Na single atom on divacancy-defective freestanding h-BN monolayer by HSE06+rVV10 on r2SCAN+rVV10 geometries (remark: the same calculation in r2SCAN+rVV10 missed its lab check) => adsorption energy at the most stable site, relative to the isolated atom (positive = bound) 3.65 eV, saddle-point energy for passing through, measured from the free-atom limit -1.47 eV, relative energy of the deepest site (zero: adatom on pristine sheet) -3.52 eV, ΔE_TS for passing through the sheet (ref. adatom on pristine sheet) -1.33 eV
Cu [Fm-3m], substitutional Al-F pair (both on Cu sites), supercell of 108 sites, relaxed pair distance 4.35 Å, unrelaxed 4.37 Å, 1 shared host neighbour by PBEsol on rescaled r2SCAN geometries (remark: the same calculation in r2SCAN missed its lab check on indium's pairs in Cu and Ag) => E_b (positive if bound) 0.000 eV
one Mn atom on free-standing pristine monolayer h-BN by rev-vdW-DF2 on r2SCAN+rVV10 geometries (remark: the same calculation in r2SCAN+rVV10 missed its lab check) => adsorption energy at the most stable site, relative to the isolated atom (positive = bound) 0.16 eV, saddle-point energy for passing through, measured from the free-atom limit 5.59 eV
Al2Cu [I4/mcm], pair of substitutional titanium atoms on the Al sublattice, θ-phase supercell with 96 lattice sites by RPBE on rescaled r2SCAN geometries (remark: not checked against measurements) => binding energy E_b in the most energetically favorable arrangement identified (positive values indicate attraction) 0.123 eV
one Cu atom on free-standing monolayer 1T-ZrS2 with two S vacancies, one in each face and as close as they can be by rev-vdW-DF2 on r2SCAN+rVV10 geometries (remark: the same calculation in r2SCAN+rVV10 missed its lab check; the empty opening is metastable) => adsorption energy at the most stable site, relative to the isolated atom (positive = bound) 3.38 eV, saddle-point energy for passing through, measured from the free-atom limit -2.54 eV, relative energy of the deepest site (zero: adatom on pristine sheet) -0.52 eV, ΔE_TS for passing through the sheet (ref. adatom on pristine sheet) 0.32 eV
one Na atom on free-standing graphene with a divacancy by rev-vdW-DF2 on r2SCAN+rVV10 geometries (remark: the same calculation in r2SCAN+rVV10 missed its lab check) => adsorption energy at the most stable site, relative to the isolated atom (positive = bound) 1.77 eV, saddle-point energy for passing through, measured from the free-atom limit 2.76 eV, relative energy of the deepest site (zero: adatom on pristine sheet) -1.06 eV, ΔE_TS for passing through the sheet (ref. adatom on pristine sheet) 3.47 eV
single Nb adatom on a free-standing pristine GaS monolayer by rev-vdW-DF2 on r2SCAN+rVV10 geometries (remark: the same calculation in r2SCAN+rVV10 missed its lab check; a lower state that displaces an atom of the sheet isn't counted) => adsorption energy at the most stable site, relative to the isolated atom (positive = bound) 3.86 eV
Al [Fm-3m], defect pair of interstitial hydrogen and off-center fluorine substituting for aluminum, supercell, N_sites = 108 by r2SCAN meta-GGA (remark: not checked against measurements; may include binding to the vacancy beside F; the interaction reaches far, so further shells and periodic images may matter) => binding energy E_b in the most energetically favorable arrangement identified (positive values indicate attraction) 0.468 eV
Mo [Im-3m], Al-N pair (Al on Mo's site and interstitial N), 108-site supercell, 1.83 Å apart, sharing 4 host neighbours, N beside 5 Mo by PBEsol on rescaled r2SCAN geometries (remark: not checked against measurements; the interaction reaches far, so further shells and periodic images may matter) => E_b (positive if bound) 0.641 eV
one Ag atom on free-standing pristine monolayer 1H-MoS2, at 4% biaxial tension by rev-vdW-DF2 on r2SCAN+rVV10 geometries (remark: the same calculation in r2SCAN+rVV10 missed its lab check) => adsorption energy at the most stable site, relative to the isolated atom (positive = bound) 0.73 eV, saddle-point energy for passing through, measured from the free-atom limit 2.69 eV
single K atom on freestanding 1T-HfSe2 monolayer with one Se vacancy in the top Se layer by rev-vdW-DF2 on r2SCAN+rVV10 geometries (remark: the same calculation in r2SCAN+rVV10 missed its lab check; a site away from the opening is lower) => adsorption energy at the most stable site, relative to the isolated atom (positive = bound) 2.19 eV, relative energy of the deepest site (zero: adatom on pristine sheet) 0.31 eV
isolated Li atom on free-standing monolayer 1H-MoS2 containing a tilt grain boundary of misorientation angle 21.8° made of 5- and 7-membered rings with Mo-Mo homoelemental bonds by rev-vdW-DF2 on r2SCAN+rVV10 geometries (remark: the same calculation in r2SCAN+rVV10 missed its lab check) => adsorption energy at the most stable site, relative to the isolated atom (positive = bound) 3.10 eV, saddle-point energy for passing through, measured from the free-atom limit -1.21 eV, relative energy of the deepest site (zero: adatom on pristine sheet) -1.38 eV, ΔE_TS for passing through the sheet (ref. adatom on pristine sheet) 0.51 eV
Mo adatom on a free-standing 1H-MoS2 monolayer with a single top-side S vacancy, biaxially stretched by 6% by RPBE on r2SCAN+rVV10 geometries (remark: the same calculation in r2SCAN+rVV10 missed its lab check) => adsorption energy at the most stable site, relative to the isolated atom (positive = bound) 4.52 eV, saddle-point energy for passing through, measured from the free-atom limit -3.29 eV, relative energy of the deepest site (zero: adatom on pristine sheet) -3.15 eV, ΔE_TS for passing through the sheet (ref. adatom on pristine sheet) -1.92 eV
one Bi atom on free-standing graphene with a four-atom hole (one C and its three neighbours) by r2SCAN+rVV10 (remark: this method missed its lab check) => adsorption energy at the most stable site, relative to the isolated atom (positive = bound) 1.66 eV, saddle-point energy for passing through, measured from the free-atom limit 0.47 eV, ΔE at the most stable site vs. bulk Bi 0.89 eV, transition-state energy for passing through the sheet, relative to bulk Bi 3.01 eV, relative energy of the deepest site (zero: adatom on pristine sheet) -1.48 eV, ΔE_TS for passing through the sheet (ref. adatom on pristine sheet) 0.64 eV
one Cu atom on free-standing pristine monolayer h-BN, at 2% biaxial tension by r2SCAN+rVV10 (remark: this method missed its lab check) => adsorption energy at the most stable site, relative to the isolated atom (positive = bound) 0.62 eV, saddle-point energy for passing through, measured from the free-atom limit 5.52 eV, ΔE at the most stable site vs. bulk Cu 3.51 eV, transition-state energy for passing through the sheet, relative to bulk Cu 9.65 eV
one In atom on a substrate-free 1H-TaS2 single layer with an isolated S vacancy in the upper atomic plane of S by rev-vdW-DF2 (remark: the same calculation in r2SCAN+rVV10 missed its lab check; a site away from the opening is lower) => adsorption energy at the most stable site, relative to the isolated atom (positive = bound) 2.74 eV, ΔE at the most stable site vs. bulk In -0.31 eV, relative energy of the deepest site (zero: adatom on pristine sheet) 0.45 eV